First-principles data

Q: What does PBEsol ΔSCF on r²SCAN+rVV10 geometries give for a surface Hf atom (bonded to 6 O, and to P of the adsorbate; 1.1 Å below the adsorbate-free surface's top heavy atom) beside intact adsorbed PH3 on hydroxylated m-HfO2(001) slab with 7.6 bridge-bonded OH per nm² of surface (coverage 0.95 per nm²) (remark: its lab check passed, but had no case like this; less sure for a transition metal in a compound)?
A: The Hf 4f7/2 binding energy shift relative to the substrate peak is -0.02 eV.